{"formula": "low-density amorphous InGaZnO4 (4.75 g/cm³)", "case": "In atom (neighbours O at 2.06, 2.07, 2.12, 2.20 and 2.21 Å; nearest metal Ga at 2.92 Å; 2.49 Å from the defect) at an O vacancy holding two H (charge +1; as two H on metals; the missing O was bonded to 2 In and 1 Ga; nearest metals Ga at 1.7 Å, In at 2.0 Å, In at 2.4 Å, Ga at 3.3 Å and Zn at 3.9 Å)", "xc": "r²SCAN", "remark": "a learned potential made the glass; the structure isn't a minimum in HSE06; this form is never the stable one in HSE06", "net s spin on the atom (in its PAW sphere) [electrons]": -0.005, "net p spin on the atom (in its PAW sphere) [electrons]": -0.002, "net d spin on the atom (in its PAW sphere) [electrons]": 0.004}